{"formula": "c-Si", "case": "gallium–gallium defect pair (GaSi–GaSi), spin-polarized, total moment 1 μB at charge state -1 and 0 μB at charge state -2", "xc": "HSE06 hybrid DFT", "remark": "the pair isn't bound at some charges; such barriers missed their lab check, and real ones can be far lower", "classical capture barrier from the configuration-coordinate curves (electron capture at charge -1) [eV]": 0.00, "Marcus capture barrier (electron capture at charge -1) [eV]": 0.00, "Marcus capture barrier (hole capture at charge -2) [eV]": 0.54}
{"formula": "alpha-Al2O3", "sg": "R-3c", "case": "native aluminum interstitial (Al_i), spin-polarized, total moment 0 μB at charge state +3 and 1 μB at charge state +2", "xc": "r2SCAN meta-GGA", "remark": "one charge is never the lowest (negative U); such barriers missed their lab check, and real ones can be far lower", "classical capture barrier from the configuration-coordinate curves (hole capture at charge +2) [eV]": 1.25}
{"formula": "anatase TiO2", "case": "titanium-site vanadium, spin-polarized, total moment 1 μB at charge state 0 and 2 μB at charge state -1", "xc": "DD-r²SCAN", "remark": "the host also self-traps holes; from an extrapolated curve; such barriers missed their lab check, and real ones can be far lower", "classical capture barrier from the configuration-coordinate curves (hole capture at charge -1) [eV]": 1.36}
{"formula": "ordered Hf0.5Zr0.5O2", "sg": "Pc", "case": "hafnium-site gold (AuHf), spin-polarized, total moment 0 μB at charge state -3 and 1 μB at charge state -4", "xc": "r2SCAN meta-GGA", "remark": "it has rearranged away from the named sites; one charge is never the lowest (negative U); from an extrapolated curve; such barriers missed their lab check, and real ones can be far lower", "classical capture barrier from the configuration-coordinate curves (electron capture at charge -3) [eV]": 0.35, "Marcus capture barrier (electron capture at charge -3) [eV]": 0.31}
{"formula": "zincite (ZnO)", "case": "vacancy–hydrogen defect pair (v_Zn–H_i), spin-polarized, total moment 1 μB at charge state 0 and 0 μB at charge state -1", "xc": "DD-r²SCAN", "remark": "the carrier changes its orbital on the way; from an extrapolated curve; such barriers missed their lab check, and real ones can be far lower", "classical capture barrier from the configuration-coordinate curves (hole capture at charge -1) [eV]": 0.06}
{"formula": "bixbyite In2O3", "sg": "Ia-3", "case": "hafnium–vacancy defect pair (HfIn–VO), 6-fold O-coordinated In site, mean distance 2.19 Å, total magnetic moment 0 μB for q = +3 and 1 μB for q = +2", "xc": "HSE06 hybrid DFT", "remark": "the pair isn't bound at some charges; the host also self-traps holes; such barriers missed their lab check, and real ones can be far lower", "classical capture barrier from the configuration-coordinate curves (hole capture at charge +2) [eV]": 0.67}
{"formula": "monoclinic HfO2", "sg": "P2_1/c", "case": "barium–hydrogen defect pair (Ba_Hf–H_i), spin-polarized, total moment 0 μB at charge state +1 and 1 μB at charge state 0", "xc": "r2SCAN meta-GGA", "remark": "one charge is never the lowest (negative U); the carrier changes its orbital on the way; the host also self-traps holes; from an extrapolated curve; such barriers missed their lab check, and real ones can be far lower", "classical capture barrier from the configuration-coordinate curves (hole capture at charge 0) [eV]": 0.63, "Marcus capture barrier (hole capture at charge 0) [eV]": 0.72}
{"formula": "4H-SiC", "case": "chlorine–vacancy defect pair (ClC–VSi), hexagonal C site plus cubic (k) Si site, M(q = 0) = 1 μ_B, M(q = -1) = 0 μ_B", "xc": "HISS", "remark": "from an extrapolated curve; such barriers missed their lab check, and real ones can be far lower", "classical capture barrier from the configuration-coordinate curves (hole capture at charge -1) [eV]": 2.12}
{"formula": "wurtzite GaN", "sg": "P6_3mc", "case": "germanium–manganese defect pair (GeGa–MnGa), spin-polarized, total moment 4 μB at charge state +1 and 5 μB at charge state 0", "xc": "DD-r²SCAN", "remark": "such barriers missed their lab check, and real ones can be far lower", "classical capture barrier from the configuration-coordinate curves (electron capture at charge +1) [eV]": 0.85, "Marcus capture barrier (electron capture at charge +1) [eV]": 1.01, "Marcus capture barrier (hole capture at charge 0) [eV]": 0.16}
{"formula": "hexagonal La2O3", "sg": "P-3m1", "case": "lanthanum-site vanadium, spin-polarized, total moment 2 μB at charge state 0 and 3 μB at charge state -1", "xc": "DD-r²SCAN", "remark": "one vibration describes it poorly; from an extrapolated curve; such barriers missed their lab check, and real ones can be far lower", "classical capture barrier from the configuration-coordinate curves (electron capture at charge 0) [eV]": 0.04, "Marcus capture barrier (electron capture at charge 0) [eV]": 0.06}
{"formula": "C", "sg": "Fd-3m", "case": "B on C's site next to a vacancy of C, net spin 2 μB at charge -1 and 1 μB at charge -2", "xc": "r2SCAN meta-GGA", "remark": "the pair isn't bound at some charges; from an extrapolated curve; such barriers missed their lab check, and real ones can be far lower", "classical capture barrier from the configuration-coordinate curves (electron capture at charge -1) [eV]": 0.40}
{"formula": "rutile GeO2", "case": "germanium-site mercury (HgGe), spin-polarized, total moment 2 μB at charge state 0 and 1 μB at charge state -1", "xc": "r2SCAN meta-GGA", "remark": "from an extrapolated curve; such barriers missed their lab check, and real ones can be far lower", "classical capture barrier from the configuration-coordinate curves (electron capture at charge 0) [eV]": 0.15}
{"formula": "baddeleyite (ZrO2)", "case": "oxygen-site nitrogen (NO), at the O site with 3 Zr neighbors (average distance 2.09 Å), spin moment 1 μB in the +2 charge state and 0 μB in the +1 charge state, with the +2 charge state in a metastable structure", "xc": "DD-r²SCAN", "remark": "one charge is never the lowest (negative U); the host also self-traps holes; such barriers missed their lab check, and real ones can be far lower", "classical capture barrier from the configuration-coordinate curves (hole capture at charge +1) [eV]": 0.12, "Marcus capture barrier (hole capture at charge +1) [eV]": 0.10}
{"formula": "beta-Ga2O3", "sg": "C2/m", "case": "interstitial O, net spin 0 μB at charge 0 and 1 μB at charge -1, in a metastable form at charge 0", "xc": "HISS", "remark": "a lower electronic state was found; one charge is never the lowest (negative U); one vibration describes it poorly; such barriers missed their lab check, and real ones can be far lower", "classical capture barrier from the configuration-coordinate curves (electron capture at charge 0) [eV]": 0.90}